DFT results

1. rutile iridium dioxide, neutral native O interstitial, 24-atom cell, Ir-rich: r2SCAN+rVV10 (remark: doubtful: it includes the strain energy of another functional's geometry) E_f 4.59 eV
2. SbIn2As3 (P-6m2, #187), neutral Sb vacancy defect, 24-atom cell, from the pure elements: WC (remark: doubtful: it includes the strain energy of another functional's geometry) E_f 1.19 eV